B3LYP-D4/C-PCM with 12 explicit outer waters predicts that aqueous [Sr(H3SiO4)(OH)(H2O)5] (square antiprismatic, singlet, ligand bound by 1 O and 1 OH, protonated at O ×2 and coordinated O; ligand, in any protonation state: silicate) has an average distance from strontium to the oxygen donor atoms of the ligand of 2.554 angstrom, a mean bond length from Sr to the ligand's OH of 2.811 Å, a d_avg(Sr–OH) of 2.619 angstrom, a mean strontium–oxygen distance for inner-sphere water ligands of 2.663 angstrom, a H-bond count with outer waters (solute as donor) of 9 and a number of hydrogen bonds accepted from outer-sphere water molecules of 8.